## Ti2Ta2C3 [C2/m], (001) surface, 5.2 Å film
HSE results
theoretical band gap: 0.00 eV

## VW2GeSi5 [No. 42]
PBEsol+DMFT results
theoretical band gap: 0.00 eV

## D019 WIr3 [P63/mmc], (10-11) surface, 9.7 Å film
HSE results
theoretical band gap: 0.00 eV

## PdNi4 [No. 139]
GGA-PBEsol results
theoretical band gap: 0.00 eV

## Pd3PtGe2 [No. 15]
r²SCAN results
theoretical band gap: 0.00 eV

## ScAuAg, (100) film, about 9 Å thick, with Cu for the outermost Ag
HISS+SOC results
theoretical band gap: 0.00 eV

## InGa5TeSe3S2 [No. 8]
HSE06+D3(BJ) results
theoretical band gap: 1.80 eV

## Pt2Ni [No. 139], (001) slab, 16.5 Å film
rVV10 results
theoretical band gap: 0.00 eV

## LiBaBi [No. 194], (11-20) slab, 12.4 Å film
r²SCAN results
theoretical band gap: 0.68 eV

## TiPtSe4 [No. 12], two-dimensional crystal, 3 layers
HSE06+D3 results
theoretical band gap: 1.07 eV

## Rb2ZrBr6, (111) film, about 12 Å thick (on the ordered crystal's own axes), with Tl for the outermost Rb
PBEsol+SOC results
theoretical band gap: 2.61 eV

## Cu4In [No. 74]
HSE results
theoretical band gap: 0.00 eV

## NbNiAs, film, in (100) orientation,, about 9 Å thick, with Ge for the outermost As
HSE results
theoretical band gap: 0.00 eV

## Cu3NiAl4 [No. 123]
optB88-vdW results
theoretical band gap: 0.00 eV

## TaPt8 [No. 139], (110) slab, 17.7 Å film
HSE results
theoretical band gap: 0.00 eV

## Ti2Mn2VFeAl2 [No. 115]
PBEsol+DMFT results
theoretical band gap: 0.00 eV